First-principles data

NiPdGe [P4/nmm], +1% [110] uniaxial strain; LDA (VWN); DOS near EF (about ±0.2 eV): 0.172 states/eV per atom
Zr₄P₂Se₃S [Pm], [100] axis strained by -2.25%, remaining dimensions unchanged; r²SCAN+D3(BJ); strain energy Es: 5.689 meV atom⁻¹; axial stress under uniaxial loading (tensile positive): -3.782 GPa
Ir₄Cu₃Ge₂ [P3̄m1]; MACE-MPA-0 (machine-learned potential); mean atomic volume: 13.5 A^3/atom
ZnNiCoGe [I4̄m2]; r²SCAN; mean atomic volume: 11.6 A^3/atom
Al₂InP₃ [Imm2], (001) in-plane biaxial strain of -1.2%; HSE06; calculated minimum vertical band gap: 2.330 eV
Mg3Hg2O5 [R-3m]; PBEsol (remark: doubtful: the cell is unstable against strain in DFT); stiffness matrix element C11: 226.4 GPa; stiffness matrix element C12: 94.65 GPa; stiffness matrix element C13: 100.8 GPa; stiffness matrix element C33: 270.9 GPa; stiffness matrix element C44: -69.82 GPa
CdCuOS [P4/nmm], -1.5% biaxial strain in the (100) plane; SevenNet-0 (machine-learned potential); strain energy Es: 2.300 meV atom⁻¹; mean biaxial stress (tension positive): -1.506 GPa
BeHg₂SSe₂ [P3m1]; HSE06; electron band mass: 0.07 m_e